At the PBEsol level, Mn3Co2IrSi6 [C2/m] shows an incompressibility of 247 GPa. At the PBEsol level, YAgSTe [P2_1] shows an incompressibility of 58 GPa. At the PET-OMAD-S (machine-learned potential) level, ordered Ga0.2Al0.8As [I-4m2] shows an incompressibility of 67 GPa. At the PET-OMat-S (machine-learned potential) level, SrCa2Mg2Ga2 [R-3m] shows an incompressibility of 28 GPa. According to PET-MAD-S 1.6 (machine-learned potential), the Y-Ru-Ag compound Y6Ru5Ag [Immm] has an incompressibility of 105 GPa. At the r²SCAN level, the Sc-Zn-Sn compound Sc3Zn4Sn2 [P-62m] shows an incompressibility of 85 GPa. According to PBEsol, Hg2NbF6 [P-31m] has an incompressibility of 30 GPa. At the HSEsol level, perovskite caesium calcium hydride [Pm-3m] shows an incompressibility of 26 GPa. At the AM05 level, Ag3AuSn4Sb4 (silver gold tin antimonide) [P-43m] shows an incompressibility of 66 GPa. According to PBEsol, Ca4ZnO5 (calcium zinc oxide) [I4] has an incompressibility of 115 GPa. According to PET-OMAD-S (machine-learned potential), TaNbW2 [P4/mmm] has an incompressibility of 225 GPa. According to r²SCAN, the Y-Au-Al compound YAu6Al [C2/m] has an incompressibility of 124 GPa. According to MACE-MPA-0 (machine-learned potential), the Co-Au-Al compound CoAu3Al6 [P3m1] has an incompressibility of 121 GPa. According to PBEsol, the Ta-W-Mo compound Ta3W2Mo2 [P-1] has an incompressibility of 261 GPa. At the PET-OMat-S (machine-learned potential) level, ScInS2 (scandium indium sulfide) [P6_3/mmc] shows an incompressibility of 48 GPa. According to PET-OMAD-S (machine-learned potential), B5N4P [I-4] has an incompressibility of 291 GPa. At the HSE06 level, MgAuCu2 [I4/mmm] shows an incompressibility of 104 GPa. At the PBEsol level, RbHgBiBr6 [P312] shows an incompressibility of 11 GPa. At the PET-OMAD-S+D3(BJ) (machine-learned potential) level, InGa5Se5S [Cm] shows an incompressibility of 38 GPa. According to PBEsol, the Hf-Ni-Ru-Zn compound HfNi5RuZn [Amm2] has an incompressibility of 204 GPa. At the PET-OMat-S (machine-learned potential) level, PbSn5Te6 [C2/m] shows an incompressibility of 38 GPa. At the PET-OMat-S (machine-learned potential) level, Sr2Ir2Si (strontium iridium silicide) [C2/c] shows an incompressibility of 79 GPa. According to MACE-MPA-0 (machine-learned potential), LiRuO3 (lithium ruthenium oxide) [C2/m] has an incompressibility of 69 GPa. According to PET-OMat-S (machine-learned potential), Ba3Sr3Ir3Al2Ga [Cm] has an incompressibility of 22 GPa.